Simulation summary

* Ba2GeO4 (space group Fddd, No. 70): SevenNet-l3i5 (machine-learned potential) G_VRH 20.63 GPa, E_Hill 56.11 GPa, Poisson's ratio (Hill) 0.360, longitudinal sound velocity v_l (polycrystalline) 4.314 km s⁻¹, S-wave velocity of the polycrystalline material 2.018 km s⁻¹, Θ_D (elastic) 252.3 K
* Ba3In4O9 (space group R3, No. 146): GGA-PBEsol G_VRH 45.29 GPa, E_Hill 120.2 GPa, elastic modulus C11 196.6 GPa, elastic modulus C12 92.70 GPa, elastic modulus C13 61.52 GPa
* ErScO2 (space group R-3m, No. 166): SevenNet-l3i5 (machine-learned potential) G_VRH 41.73 GPa, E_Hill 108.5 GPa, elastic modulus C11 166.6 GPa, elastic modulus C12 66.21 GPa, elastic modulus C13 58.06 GPa, elastic modulus C33 127.6 GPa
* CaZn3Au4 (space group P4/mmm, No. 123): PET-MAD-S 1.6 (machine-learned potential) G_VRH 14.81 GPa, E_Hill 42.07 GPa, elastic modulus C11 119.1 GPa, elastic modulus C12 62.24 GPa, elastic modulus C13 79.91 GPa, elastic modulus C33 107.8 GPa
* TlMgYCl6 (space group P312, No. 149): vdW-DF2 G_VRH 7.89 GPa, E_Hill 20.90 GPa, elastic modulus C11 43.26 GPa, elastic modulus C12 22.51 GPa, elastic modulus C13 14.59 GPa
* Li2LaBiSe2S2 (space group P2/m): PET-MAD-S 1.6+D3(BJ) (machine-learned potential) G_VRH 24.60 GPa, E_Hill 62.77 GPa, highest phonon frequency at q = 0 for the cell used in the calculation 291.2 cm^-1, Poisson's ratio (Hill) 0.276, longitudinal sound velocity v_l (polycrystalline) 3.889 km s⁻¹, S-wave velocity of the polycrystalline material 2.163 km s⁻¹
* ScTiIr2 (space group Cmmm, No. 65): MACE-MPA-0 (machine-learned potential) (remark: doubtful: it relaxed to a cell whose proportions differ from the given one's by over 8%) G_VRH 56.89 GPa, E_Hill 154.8 GPa, Poisson's ratio (Hill) 0.361, longitudinal sound velocity v_l (polycrystalline) 4.581 km s⁻¹, S-wave velocity of the polycrystalline material 2.137 km s⁻¹, Θ_D (elastic) 284.9 K
* Rb2NbMnF6 (space group Fm-3m): GGA-PBEsol G_VRH 14.33 GPa, E_Hill 40.25 GPa, elastic modulus C11 120.8 GPa, elastic modulus C12 44.56 GPa, elastic modulus C44 6.39 GPa, maximum site-projected spin moment 4.203 μB
* TaV3Pt4Al4 (space group P-43m): GGA-PBEsol G_VRH 69.60 GPa, E_Hill 184.1 GPa, highest phonon frequency at q = 0 for the cell used in the calculation 344.4 cm^-1, formation energy referenced to the F-43m phases of TaPtAl and VPtAl 10.39 meV per atom, Poisson's ratio (Hill) 0.323, longitudinal sound velocity v_l (polycrystalline) 5.160 km s⁻¹
* Nb2Si3C5 (space group R3m, No. 160): PET-OMAD-S (machine-learned potential) G_VRH 63.61 GPa, E_Hill 172.5 GPa, elastic modulus C11 346.3 GPa, elastic modulus C12 99.68 GPa, elastic modulus C13 124.0 GPa, elastic modulus C33 419.6 GPa
* Pd7Al (space group Fm-3m): EAM (force field) G_VRH 45.72 GPa, E_Hill 126.0 GPa, elastic modulus C11 209.0 GPa, elastic modulus C12 154.4 GPa, elastic modulus C44 64.61 GPa, Poisson's ratio (Hill) 0.378
* KLaTe2 (space group R-3m): GGA-PBEsol G_VRH 15.42 GPa, E_Hill 38.83 GPa, elastic modulus C11 52.48 GPa, elastic modulus C12 15.35 GPa, elastic modulus C13 17.74 GPa
* ordered MgHf0.5Ti0.5N2 (space group P2/m, No. 10): PET-OMAD-S (machine-learned potential) G_VRH 142.8 GPa, E_Hill 345.2 GPa, Poisson's ratio (Hill) 0.209, longitudinal sound velocity v_l (polycrystalline) 7.668 km s⁻¹, S-wave velocity of the polycrystalline material 4.652 km s⁻¹, Θ_D (elastic) 700.8 K
* MgHf2O5 (space group Cmcm, No. 63): GGA-PBEsol G_VRH 64.90 GPa, E_Hill 170.9 GPa, highest phonon frequency at q = 0 for the cell used in the calculation 731.3 cm^-1, Poisson's ratio (Hill) 0.317, longitudinal sound velocity v_l (polycrystalline) 5.777 km s⁻¹, S-wave velocity of the polycrystalline material 2.990 km s⁻¹
* Cs2PuBr5Cl (space group Cm, No. 8): PET-OMat-S (machine-learned potential) G_VRH 2.64 GPa, E_Hill 7.05 GPa, highest phonon frequency at q = 0 for the cell used in the calculation 253.9 cm^-1, formation energy referenced to the P-3m1 phases of Cs2PuCl6 and Cs2PuBr6 1.187 meV per atom, Poisson's ratio (Hill) 0.334, longitudinal sound velocity v_l (polycrystalline) 1.563 km s⁻¹
* Ti3ReCo2 (space group P4/mmm): PET-OMat-S (machine-learned potential) G_VRH 72.25 GPa, E_Hill 190.3 GPa, elastic modulus C11 285.8 GPa, elastic modulus C12 140.2 GPa, elastic modulus C13 107.2 GPa, elastic modulus C33 280.1 GPa
* ordered In0.5Al0.5Te (space group Cc, No. 9): GGA-PBEsol G_VRH 15.42 GPa, E_Hill 37.81 GPa, Poisson's ratio (Hill) 0.226, longitudinal sound velocity v_l (polycrystalline) 2.811 km s⁻¹, S-wave velocity of the polycrystalline material 1.673 km s⁻¹
* ordered Mg0.5Cd0.5Se0.25Te0.75 (space group Amm2, No. 38): PET-MAD-S 1.6 (machine-learned potential) G_VRH 12.99 GPa, E_Hill 35.06 GPa, Poisson's ratio (Hill) 0.349, longitudinal sound velocity v_l (polycrystalline) 3.464 km s⁻¹, S-wave velocity of the polycrystalline material 1.666 km s⁻¹, Θ_D (elastic) 174.6 K
* ordered Ga0.8Al0.2As (space group I-4, No. 82): PET-OMAD-S (machine-learned potential) G_VRH 37.08 GPa, E_Hill 93.30 GPa, Poisson's ratio (Hill) 0.258, empirically predicted hardness H_V 5.599 GPa, longitudinal sound velocity v_l (polycrystalline) 4.788 km s⁻¹, S-wave velocity of the polycrystalline material 2.733 km s⁻¹
* KInSe2 (space group I-4m2, No. 119): PET-OMat-S+D3(BJ) (machine-learned potential) G_VRH 13.00 GPa, E_Hill 34.01 GPa, elastic modulus C11 68.69 GPa, elastic modulus C12 6.03 GPa, elastic modulus C13 16.03 GPa, elastic modulus C33 52.58 GPa
* Sr3MgO (space group Pm-3m, No. 221): SevenNet-0 (machine-learned potential) G_VRH 15.03 GPa, E_Hill 39.51 GPa, elastic modulus C11 47.97 GPa, elastic modulus C12 29.27 GPa, elastic modulus C44 20.66 GPa, highest phonon frequency at q = 0 for the cell used in the calculation 170.1 cm^-1
* Sc3Pt2Mg (space group P4/mmm, No. 123): MACE-MPA-0 (machine-learned potential) G_VRH 30.74 GPa, E_Hill 80.40 GPa, elastic modulus C11 128.8 GPa, elastic modulus C12 81.39 GPa, elastic modulus C13 58.59 GPa, elastic modulus C33 60.10 GPa
* Ni3SbSn2 (space group P6/mmm, No. 191): SevenNet-l3i5 (machine-learned potential) G_VRH 29.63 GPa, E_Hill 81.43 GPa, elastic modulus C11 150.1 GPa, elastic modulus C12 96.69 GPa, elastic modulus C13 77.93 GPa, elastic modulus C33 164.6 GPa
* Ta8Cu (space group I4/mmm, No. 139): PET-OMat-S (machine-learned potential) G_VRH 48.90 GPa, E_Hill 134.8 GPa, elastic modulus C11 234.1 GPa, elastic modulus C12 164.8 GPa, elastic modulus C13 156.6 GPa, elastic modulus C33 239.5 GPa
* SrLaAu2Ga2 (space group P-3m1, No. 164): MACE-MPA-0 (machine-learned potential) G_VRH 25.30 GPa, E_Hill 64.73 GPa, elastic modulus C11 106.0 GPa, elastic modulus C12 41.81 GPa, elastic modulus C13 33.81 GPa, elastic modulus C33 48.51 GPa
* InB3P2As2 (space group Cm): PET-OMAD-S (machine-learned potential) G_VRH 73.63 GPa, E_Hill 181.2 GPa, Poisson's ratio (Hill) 0.231, empirically predicted hardness H_V 11.12 GPa, longitudinal sound velocity v_l (polycrystalline) 6.610 km s⁻¹, S-wave velocity of the polycrystalline material 3.912 km s⁻¹
* CrAl4 (space group Im-3m, No. 229): HISS G_VRH 75.78 GPa, E_Hill 183.0 GPa, elastic modulus C11 239.2 GPa, elastic modulus C12 36.85 GPa, elastic modulus C44 62.36 GPa, highest phonon frequency at q = 0 for the cell used in the calculation 431.8 cm^-1
* AgCuGa4 (space group P4/mmm, No. 123): MACE-MPA-0 (machine-learned potential) G_VRH 15.63 GPa, E_Hill 43.21 GPa, elastic modulus C11 84.27 GPa, elastic modulus C12 42.44 GPa, elastic modulus C13 54.84 GPa, elastic modulus C33 78.22 GPa
* V2CdCl6 (space group C2/m, No. 12): rVV10 (remark: not the ground state) G_VRH 12.73 GPa, E_Hill 33.02 GPa, maximum site-projected spin moment 2.564 μB, Poisson's ratio (Hill) 0.297
* Mg3BN3 (space group P4/mmm): GGA-PBEsol G_VRH 50.69 GPa, E_Hill 133.2 GPa, elastic modulus C11 277.4 GPa, elastic modulus C12 21.69 GPa, elastic modulus C13 51.54 GPa
* LuCuGe (space group P63mc, No. 186): PET-MAD-S 1.6 (machine-learned potential) G_VRH 50.21 GPa, E_Hill 127.7 GPa, elastic modulus C11 189.2 GPa, elastic modulus C12 69.34 GPa, elastic modulus C13 74.90 GPa, elastic modulus C33 87.88 GPa
* Hf2N2Se (space group Immm, No. 71): PET-MAD-S 1.6 (machine-learned potential) G_VRH 63.14 GPa, E_Hill 162.3 GPa, Poisson's ratio (Hill) 0.285, longitudinal sound velocity v_l (polycrystalline) 4.884 km s⁻¹, S-wave velocity of the polycrystalline material 2.678 km s⁻¹, Θ_D (elastic) 342.4 K